Within TASK, MgGa2SnN4 (Pmm2, #25) is found to have a mean electron mass of 0.18 m_e. Within hybrid DFT (HSE06), Ti2Au4Ni2B (I4/mmm, #139) is found to have a net moment of 0.50 μB/atom. rock-salt ScS (Fm-3m) (-0.75% uniaxial strain along [001]) was studied in rev-vdW-DF2, where its density of states within about 0.2 eV of the Fermi level equals 0.512 states/eV per atom, its mean Fermi velocity equals 7.453 10⁵ m/s, its energy relative to the unstrained cell equals 0.807 meV/atom and its uniaxial stress, positive in tension equals -2.106 GPa. CoNi2 (I4/mmm, #139) was studied in optB88-vdW, where its density of states within about 0.2 eV of the Fermi level equals 1.044 states/eV per atom, its mean Fermi velocity equals 3.252 10⁵ m/s, its spin polarisation near the Fermi level equals -70.51 % and its largest spin moment on one atom equals 1.690 μB. Within DFT-PBEsol, A15 Cr3Ge is found to have a volume of 11.6 Å³/atom. Ir6Zn3Al2Ga (Immm, #71) (+2.4% shear strain between [001] and [010]) was studied in MS-PBEl, where its density of states within about 0.4 eV of the Fermi level equals 0.323 states/eV per atom. Within TM, Ti3VCN3 (Pmm2, #25) (remark: doubtful: it includes the strain energy of another functional's geometry) is found to have an energy of formation of -1.48 eV/atom. SrTiGe (P4/nmm, #129) (on the lattice of SrMnGe) was studied in DFT-PBEsol (remark: without LO-TO splitting), where its top optical phonon equals 267 cm-1.